Calculated properties

Compound; Space group; Case; Theory; Remark; Result
monoclinic HfO₂(1̄11) bearing 2.3 terminal OH and 2.3 bridging OH per nm² (hydroxylated); -; reaction O-H* + GaCl3 → O-GaCl2* + HCl (first ligand exchange), 1.31 nm² supercell; rev-vdW-DF2//r2SCAN+rVV10; not checked against measurements; "energy change on reactant adsorption (adsorbed minus separated) -2.34 eV; ΔE_rxn (separated reactants → separated products) -1.07 eV; energy of the adsorbed products relative to the separated reactants, prior to desorption -1.59 eV; energy of desorption of the volatile reaction product 0.53 eV"
amorphous Ga-Zn-O with Ga:Zn = 2:1; -; "Zn atom (bonded to 4 O; 3.40 Å from the defect) at an O vacancy holding two H (charge +2; as one H on metal and a hydroxyl; the missing O was bonded to 2 Ga and 1 Zn; nearest metals Ga at 1.7 Å, Zn at 2.0 Å, Ga at 2.5 Å, Zn at 2.9 Å and Ga at 3.1 Å)"; r²SCAN; "such values missed their lab check; a learned potential made the glass; includes a lasting rearrangement of the glass"; "⁶⁷Zn quadrupolar coupling constant C_Q -21.3 MHz; EFG asymmetry parameter η 0.46"
a-InGaZnO (In:Ga:Zn = 3:2:1); -; "In atom (bonded to 5 O; to 6 O without the defect; 3.89 Å from the defect) at an O vacancy (charge 0; the missing O was bonded to 1 In, 1 Ga and 1 Zn; nearest metals Zn at 1.6 Å, Ga at 1.6 Å, In at 2.2 Å, Ga at 3.2 Å and Ga at 3.7 Å)"; LAK on r2SCAN geometries; "such values missed their lab check, which had only other elements; a learned potential made the glass; the sign means little, as η is near 1"; ¹¹⁵In quadrupolar coupling constant C_Q -215 MHz
3C-gallium monophosphide; -; gallium vacancy (V_{Ga}), spin magnetic moments of 1 and 0 μB in charge states -2 and -3, respectively; r²SCAN; such energies were too low in their lab check; "vertical photoluminescence energy for electron capture at charge -2 0.73 eV; vertical optical ionization energy, electron to the conduction band, initial charge state -3 1.08 eV; vertical emission energy for radiative capture of a hole by the defect in charge state -3 0.77 eV; E_opt (vertical), hole photoionization to the valence band from charge -2 1.12 eV"
triply charged cation [Ga(C₃H₄N₂)₃(H₂O)₃]³⁺ in water; -; "octahedral, singlet, ligand bound by 3 ring N, protonated at ring N ×3; ligand, in any protonation state: imidazole"; B3LYP-D4/C-PCM with no outer waters; -; maximum harmonic frequency ω_max 3803 cm⁻¹
the reaction CH3CH(CH3)NCHCHNC(CH3)CH3* → CH3CH(CH3)NCHCNC(CH3)CH3* + H* on Ni(111); -; -; harmonic transition-state theory on r2SCAN+rVV10//rev-vdW-DF2; the same calculation in rev-vdW-DF2 missed its lab check on barriers; "base-10 logarithm of the forward reaction rate constant in s⁻¹ at 200 °C 9.9; base-10 logarithm of the forward reaction rate constant in s⁻¹ at 300 °C 10.6; base-10 logarithm of the forward reaction rate constant in s⁻¹ at 400 °C 11.0; log10 of the reverse rate coefficient in s⁻¹ per surface site at 300 °C, for unit coverages of the reacting species 7.5"
(101)-oriented alpha-cristobalite SiO₂ with 4.9 Q3 Si-OH surface sites per nm²; -; "band of the O-H stretch of weakly hydrogen-bonded OH bonded to Si (the higher in wavenumber of 2 such; 2 modes per cell) at the reacting site before the step O-H* + Hf(MeCp)2Me(OMe) → O-Hf(MeCp)2(OMe)* + CH4, cell area 1.6 nm²"; PBEsol; such values missed their lab check in r2SCAN+rVV10; intensity-weighted harmonic frequency ΣI_iω_i/ΣI_i 3588 cm⁻¹
GaN; P63mc; Li on Ga's site at the threading edge (a-type) dislocation, Burgers vector 1/3⟨11-20⟩, line along [0001], glide plane (1-100), core structure: 8 ring, one defect per 10.4 Å of line; HSE06 on r2SCAN geometries; "the same calculation in r2SCAN missed its lab check in Si; the clean core has a lower form, which was corrected for"; "Eb to the dislocation (Eb > 0 attractive), EF − E_VBM = 0.65 eV 2.42 eV; Eb to the dislocation (Eb > 0 attractive), EF − E_VBM = 2.84 eV 1.54 eV"
a single Co adatom on Ta(110) with Ag in a quarter of its top layer; -; -; transition-state theory on RPBE with r2SCAN+rVV10's prefactor; "not checked against measurements; functionals disagree on its spin; the added element's arrangement is assumed; the prefactor is assumed, and may be tenfold off"; "per-path rate constant for adatom exchange with a surface atom at 25 °C 86 s⁻¹; per-path rate constant for adatom exchange with a surface atom at 100 °C 11000 s⁻¹; per-path rate constant for adatom exchange with a surface atom at 250 °C 2.9e+06 s⁻¹; per-path rate constant for adatom exchange with a surface atom at 400 °C 6.3e+07 s⁻¹"
bare Ir(111); -; ordered monolayer of the carboxylic acid C13H26O2 (R-COOH → RCOO* + ½ H2, R = dodecyl), 4.49 molecules per nm², 2 per cell; rev-vdW-DF2; "this kind of calculation missed its lab check; such changes were mostly too negative"; ΔWF upon coating -2.02 eV
4H-carborundum; -; vacancy-fluorine pair (V_{Si}–Fᵢ), quasi-cubic Si site, spin moment 1 μB in charge state -2 and 0 μB in charge state -3; HISS; -; "generalised configuration coordinate offset ΔQ between the -2 and -3 charge states 1.26 amu^½ Å; max. atomic displacement, -2/-3 0.22 angstrom"
thermal ALD of CuAl on Al/Cu-terminated η2-CuAl(001) (axes b < c < a) from Cu(acac)2, then Al(CH3)2Cl, then H2; -; doses: 10 Pa for 2 s then 100 Pa for 10 s then 100 Pa for 10 s, with 5 s purges, acac: acetylacetonate; a mean-field microkinetic model on RPBE//rev-vdW-DF2 (worse than guessing on published processes); "this model missed its lab check; growth from the precursor alone may be false; the precursor already loosens a ligand as it lands; the model has no sink for the precursor's carbon, so any that stays limits growth; saturation is unsure, as dense layers rebuild the surface; no growth of CuAl, with solid Al2O3 favoured; that may be false, as this functional puts deposition too far uphill"; "net growth per cycle of aluminum at a deposition temperature of 200 °C 0.010 atoms/nm²; net growth per cycle of copper at a deposition temperature of 200 °C 0.00 atoms/nm²"
transfer of one chlorine atom from SiCl₄* to the surface, leaving SiCl₃*, on Co/Si-terminated CoSi(100) with Si preadsorbed at an areal density of 13.7 nm⁻²; -; surface cell area 1.17 nm²; RPBE//rev-vdW-DF2; "the saddle is mainly another motion than the bond's breaking; the reactant is unbound in this method, so this means little"; activation barrier relative to the adsorbed reactant 0.92 eV
a-InGaZnO (In:Ga:Zn = 2:3:1); -; "In atom (bonded to 5 O; to 6 O without the defect; 3.58 Å from the defect) at interstitial H (charge -1; as a hydroxyl; nearest metals Zn at 2.4 Å, Ga at 2.6 Å, In at 2.7 Å, In at 2.8 Å and Ga at 3.0 Å)"; LAK on r2SCAN geometries; "such values missed their lab check, which had only other elements; a learned potential made the glass; it may ionize in a larger cell; metals trap two of the electrons, and in HSE06 such forms are almost never as stable as charge +1"; ¹¹⁵In quadrupolar coupling constant C_Q -309 MHz
amorphous In-Ga-O with In:Ga = 1:5; -; "In atom (with a share of the trapped electrons; neighbours O at 2.11, 2.15, 2.17 and 2.32 Å; nearest metal Ga at 2.62 Å; 2.23 Å from the defect) at an O vacancy (charge 0; the missing O was bonded to 2 In and 2 Ga; nearest metals Ga at 1.0 Å, Ga at 2.2 Å, In at 2.2 Å, In at 2.8 Å and Ga at 3.2 Å)"; HSE06 on r2SCAN geometries; "such values missed their lab check, which had only other elements; a learned potential made the glass"; "¹¹⁵In quadrupolar coupling constant C_Q -268 MHz; EFG asymmetry parameter η 0.76"
bulk GaP (F-43m) in which Cd substitutes for 6.25% of the Ga (N_Cd = 1.5×10²¹ cm⁻³); -; neutral dopants in a periodic supercell, undoped r2SCAN lattice parameters, without SOC; r²SCAN; not checked against measurements; "doping-induced shift of the lowest VBM-derived level -0.803 eV; spectral weight in the lowest-energy level arising from valence band edge splitting 8 %; doping-induced shift of the second-lowest sublevel of the split valence band edge 0.194 eV; weight of the second-lowest split VBM level in the spectral function 90 %"